Simulation summary

Within DFT (r2SCAN), scheelite-type barium tungstate is found to have a cell volume per atom of 16.9 A^3/atom. Sr2Rh in Fm-3m was studied in DFT-PBEsol, where its density of states within about 0.4 eV of the Fermi energy equals 0.711 states/eV per atom. the Ti-Fe-Pt compound Ti2Fe3Pt3 in Pmmm was studied in PBEsol+DMFT, where its calculated E_g equals 0.00 eV. Within PET-OMat-S (machine-learned potential), the Ba-Sr-Zn-Bi compound BaSrZn4Bi4 in P4/mmm (1:1 superlattice) is found to have a shear modulus (VRH average) of 11.82 GPa, an isotropic Young's modulus in the Voigt–Reuss–Hill (VRH) scheme of 32.39 GPa, a VRH Poisson's ratio of 0.371, a polycrystalline longitudinal sound velocity of 2.745 km/s, a transverse acoustic velocity v_T in polycrystalline form of 1.244 km/s and a Debye temperature from elastic wave velocities of 136.3 K.